DFT results

Compound, Symmetry, Theory, Result
orthorhombic Ga2Sr2Te5, Pbca, "the learned potential PET-MAD, at its own relaxed structure and not DFT's", volume after relaxation with a machine learning potential 33.30 Å³/atom; formation energy ΔE_f with structures relaxed and evaluated by a machine-learned interatomic potential -1.140 eV/atom; MLIP energy above competing phases (MLIP-relaxed structures) 28 meV per atom
cubic Cs2Te, Fm-3m, "r2SCAN+rVV10, quasi-harmonic to first order", mean linear thermal expansion coefficient at 300 K from r2SCAN 23.5 ppm/K; average Grüneisen parameter at 300 K (r2SCAN) 1.16; (∂P/∂T)_V at 300 K (r2SCAN) 0.82 MPa/K
orthorhombic Nb2ZrC2, Immm, DFT (r2SCAN), bulk elastic modulus 204 GPa
Y3PdH5, Pmmm, DFT (r2SCAN), ρ 5.43 g/cm^3; E_compound − E_competing phases 55 meV per atom; cohesive energy 3.89 eV/atom; N(E_F) 0.31 per eV per atom